We ran HSE06 on r2SCAN geometries on an O atom (bonded to 3 In and 1 Ga; to 2 In and 1 Ga without the defect; 2.85 Å from the defect) at interstitial H (charge -1; as a hydroxyl; nearest metals Ga at 2.5 Å, Ga at 2.6 Å, In at 2.6 Å, Ga at 2.8 Å and In at 2.8 Å) in amorphous indium gallium oxide with an atomic In:Ga ratio of 1:2 (remark: such values missed their lab check; a learned potential made the glass; metals trap two of the electrons, and in HSE06 such forms are almost never as stable as charge +1; includes a lasting rearrangement of the glass) and found that its ¹⁷O C_Q is 2.96 MHz. When an O vacancy capturing one H in amorphous In-Sn-O (In:Sn = 9:1) (averaged over sites, Fermi level at E_C, chemical potentials from ½O2 and ½H2) is calculated with DD-PBE0 (remark: a learned potential made the glass; not checked against measurements; some of its traps are shallow in r2SCAN, and may ionise in a larger cell), the E_f (q = +1) is 2.66 eV. When the etch step Cl(g) → Cl (on its neighbour Si), with the surface's C-Si (the named bond) parted (the first reaction of Cl• near the C-Si dimer bond of (*Si)2(*SiCl)CCl; C in place of the reacting Si atom) on Si(100)-(2×1) surface with every surface dimer terminated by one Cl per atom (1.18 nm² surface cell) is calculated with r2SCAN+rVV10 (remark: this method missed its lab check on barriers; another bond may react more easily; its electronic state is in doubt; semilocal DFT tends to lower or remove radicals' barriers; the etchant has already bound at the start; the saddle covers only part of the step; the saddle may be that of another motion), the reverse activation energy is 2.12 eV. We ran rev-vdW-DF2 on a 2-atom Co cluster on bare monoclinic WO3(001) (lowest form found, unreacted with the surface) (remark: the same calculation in r2SCAN+rVV10 missed its lab check; may include a change of the surface itself; an atom lies within the surface) and found that its average adatom–adatom binding energy per atom of the cluster, isolated-adatom reference (positive = attractive) is -0.01 eV and its E_(N−1) + E_1 − E_N (adsorbed clusters and isolated adatom) is -0.02 eV. When an In atom (bonded to 6 O; 3.41 Å from the defect) at an O vacancy holding two H (charge 0; as two H on metals; the missing O was bonded to 3 In and 1 Zn; nearest metals In at 2.1 Å, In at 2.1 Å, Zn at 2.3 Å, In at 2.5 Å and Zn at 2.9 Å) in amorphous In-Ga-Zn oxide (In:Ga:Zn = 3:1:1) is calculated with DFT (r2SCAN) (remark: such values missed their lab check, which had only other elements; a learned potential made the glass), the C_Q(¹¹⁵In) is -133 MHz and the η_Q is 0.81. We ran DFT (r2SCAN) on a •N≡Ga3 dangling bond with an added F, near the interface of Si3N4 on polar-face Al0.25Ga0.75N (interface 2 (Si3N4 on N-polar Al0.25Ga0.75N(000-1)), 1.0 Å into the Al0.25Ga0.75N) (remark: one site in one model; shallow levels aren't counted; a lower structure may be missing; the passivant doesn't stay bonded at the defect; the defect moves or rebonds away from this site; a nearby site is lower; a lower state of another sort isn't counted; its depth differs with its charge) and found that its preferred charge state in the p-type limit (Fermi level at the Al0.25Ga0.75N VBM) is 0.00 e and its lowest-energy charge state with the Fermi level at the Al0.25Ga0.75N CBM is -2 e. When an extra Rh atom in amorphous SiO2 of ordinary density, built by bond switching (charge -1, Fermi level at mid-gap, mean over cells' lowest sites) is calculated with DD-PBE0 on r2SCAN geometries (remark: not checked against measurements; the glass is a bond-switching model), the solution energy relative to a free Rh atom is 1.97 eV. When Li substituting for Mg in MgO (total magnetic moment 1 μB for q = 0 and 0 μB for q = -1) is calculated with HISS, the configuration-coordinate difference ΔQ between the q = 0 and q = -1 equilibrium geometries is 1.53 amu^½ Å and the largest atomic displacement between the 0 and -1 charge states is 0.22 Å. We ran LAK on r2SCAN geometries on Zn2SnO4 (P4122) with 6.25% of the Zn sites occupied by Si (1.5×10²¹ cm⁻³) (charge-neutral periodic doping, site bonded to 4 oxygen atoms, cell fixed to the undoped r2SCAN lattice, dopant site symmetry 2, no spin-orbit interaction) (remark: not checked against measurements; another form is close in energy, and other methods may prefer it) and found that its E_F − E_C is 1.866 eV. When a Si atom (bonded to 4 F, and to O of the surface) of intact adsorbed SiF4 on bare monoclinic ZrO2(-111) (coverage 0.75 per nm²) is calculated with PBEsol ΔSCF on r2SCAN+rVV10 geometries (remark: not checked against measurements; at best metastable, as a reacted form is lower), the ΔE_B(Si 2p3/2) relative to Si bound to 4 F in SiF4(g) is -3.21 eV. When the (7 11 9) surface of TiN in Fm-3m (unreconstructed, vicinal to Ti-ended (111), lowest-energy edge termination in PBEsol at midway chemical potentials, whose least coordinated atom is Ti with 3 neighbours, with 1 more N atom per period than the crystal and its terraces would have) is calculated with LDA on rescaled PBEsol geometries (remark: not checked against measurements), the E_vac − E_F is 4.39 eV. We ran DFT-PBEsol on interstitial Ru (Ru_i) diffusion in C in Fd-3m (path: the lowest for long-range travel, charge 0) (remark: a change of spin could lower the barrier; a rival form or path lies close; the same calculation in r2SCAN missed its lab check) and found that its ΔP_min, lowest principal value of the transition-state elastic dipole tensor less the orientational average of the ground-state one (P > 0 for expansion) is -25.8 eV, its intermediate principal value of the saddle-point elastic dipole tensor relative to the orientation-averaged ground state (positive = expansive) is 8.8 eV and its max. principal value of the migration dipole tensor, transition state minus orientational average of the ground state (> 0 for expansion) is 23.8 eV. We ran DD-PBE0 on HSE06 geometries on the Ge-Si pair (Ge_Al–Si_Al) in AlN (charge -1, spin 1/2, about Cs symmetry, nucleus: N with 4 Al at 1.87 to 1.91 Å, 3.39 Å from the atom with the most spin, mean of 2 alike) (remark: this charge is never the stable one) and found that its isotropic ¹⁴N hfcc is 10.1 MHz, its dipolar hyperfine coupling T of ¹⁴N (A∥ = A_iso + 2T) is 1.05 MHz, its ¹⁴N nuclear quadrupole coupling constant is -0.14 MHz and its net unpaired spin inside the atomic Voronoi polyhedron is 0.033 electrons. When the aqueous cleavage of the Si-Ge bond of SiH2-Ge on an edge of a ten-atom cage cut from silicon and capped with H, as on a (100) face, with Si elsewhere (a cluster model of SiGe) by water (3 further explicit waters, in pure water, direct path with no adduct) is calculated with ωB97M-V/SMD//B3LYP-D4 (remark: this method missed its lab check), the G_rel of the reactant complex (RC) at 25 °C, with the infinitely separated reactants set to zero is 18.9 kJ mol⁻¹, the Gibbs energy of the first transition state relative to the separated reactants (Si-O forms, Si-Ge breaks and 2 H transfers, 25 °C) is 95.9 kJ/mol, the relative free energy of the post-cleavage intermediate carrying a new group on its center (25 °C, sum of isolated reactants set to zero) is 85.5 kJ mol⁻¹, the Gibbs free energy of TS2 (2 H transfers) relative to the separated reactants at 25 °C is 97.5 kJ mol⁻¹ and the Gibbs free energy change from the separated reactants to the product complex at 25 °C is -12.0 kJ mol⁻¹. We ran ωB97X-D3(BJ) on O + Ga(C2H5)3 → OH + Ga(C2H4)(C2H5)2 (abstraction, gas phase) and found that its ΔS_act at 298 K and 1 bar (triplet PES, separated reactants as reference) is -120.9 J/(mol K) and its zero-point energy contribution to the activation enthalpy relative to the separated reactants on the triplet pathway is -12.9 kJ mol⁻¹. When N on O's site next to interstitial Li in alpha-quartz SiO2 in P3221 (in its lowest form at each charge) is calculated with hybrid DFT (HSE06) (remark: not checked against measurements), the defect relaxation volume for q = 0 is 12.6 Å³, the slope of the defect formation energy versus biaxial strain in the (001) plane (tensile positive) for charge state 0 is -57 meV/%, the lowest slope of formation energy vs. tensile strain among defect orientations, uniaxial stress along [100], charge 0 is -38 meV/% and the maximum ∂E_form/∂ε over orientations, uniaxial tension along [100] with lateral relaxation, charge state 0 is -22 meV/%. When the Cd-Si pair (Cd_Ga–Si_Ga) in GaN (charge state 0) is calculated with DFT (r2SCAN) (remark: such values missed their lab check, which had only other elements), the initial-state contribution to the Ga 2p XPS binding-energy shift from the pristine crystal, averaged over 2 atoms 2.7 Å from the defect centre is 0.08 eV, the initial-state contribution to the Ga 2p XPS binding-energy shift from the pristine crystal, averaged over 4 atoms 4.2 Å from the defect centre is 0.25 eV and the initial-state Ga 2p core-level binding energy shift relative to the pristine crystal for an atom 4.8 Å from the defect center is 0.19 eV. We ran r2SCAN+rVV10 on perovskite SrZrO3 with 1 Y for Zr and 1 Nb for Zr in 8 formula units (lowest arrangement found, stress-free, space group P-1) (remark: not checked against measurements) and found that its average length of the bonds to strontium is 2.663 Å, its shortest nearest-neighbour bond length at Sr sites is 2.443 Å, its effective number of nearest neighbors around Sr is 7.6, its maximum displacement d_max of Sr from its ideal site is 0.23 Å, its average length of the bonds to zirconium is 2.098 Å and its shortest nearest-neighbour bond length at Zr sites is 2.047 Å. We ran LDA + Kubo-Greenwood on PBEsol geometries on randomly distributed substitutional In on Ru sites in Ru in P6_3/mmc (c = 3.1/100 per lattice site, no phonons, direction-averaged) and found that its ρ_0 is 21.1 μΩ-cm and its specific residual resistivity of the defects ρ_0/c is 6.8 μΩ cm per % of sites. When one Kr atom in Ta2O5 (amorphous) (guest in the most stable position of one cell, its centre 2.58 Å from the nearest atom of the empty glass, nearest guest–host pair Kr–O at 2.81 Å) is calculated with r2SCAN on r2SCAN+rVV10 geometries (remark: not checked against measurements; a learned potential made the glass), the solution energy (relative to the free gas, negative if bound) is 0.87 eV. We ran DFT-PBEsol on Co in P6_3/mmc (relaxed shear on the (0001) plane in the [1-100] direction at a fixed hydrostatic pressure of −2 GPa, stress and strain measured from equilibrium at that pressure) and found that its volumetric strain at a shear strain of 14% is 0.9 %. When an O atom (bonded to 1 In and 3 Zn; 2.40 Å from the defect) at an O vacancy (charge +2; the missing O was bonded to 1 In and 2 Zn; nearest metals In at 2.1 Å, Zn at 2.3 Å, Zn at 2.4 Å, Zn at 3.1 Å and Zn at 3.1 Å) in amorphous indium zinc oxide with an atomic In:Zn ratio of 1:5 is calculated with DFT (r2SCAN) (remark: such values missed their lab check; a learned potential made the glass), the ¹⁷O C_Q is -3.05 MHz and the η_Q is 0.55. We ran r2SCAN+rVV10//rev-vdW-DF2 on the reaction Rh(acac)(cod)* + H* → Rh(cod)* + Hacac* on Rh(211) precovered with 11.2 H per nm² (1.78 nm² cell, Hacac: acetylacetone (enol), acac: acetylacetonate, cod: 1,5-cyclooctadiene) (remark: the same calculation in rev-vdW-DF2 missed its lab check on clean surfaces' barriers; the barrier may be too high, as the path starts above the reactants' lowest state; the barrier may be too low, as DFT didn't follow the whole path; DFT didn't follow the whole path; the slab's lower magnetic state isn't used) and found that its E_TS − E_IS, with the reactants adsorbed separately as the initial state is 1.54 eV. When the ligand transfer F* + SiCl4 → Cl* + SiFCl3, which hands Cl to a top Ga atom (originally bonded to 5 F; already with 2 Cl in place of as many F) on fivefold site on the (01-12) surface of GaF3 (2.01 nm² surface cell) is calculated with r2SCAN+rVV10 (remark: not checked against measurements), the reactant adsorption energy before reaction (negative means binding) is -0.75 eV.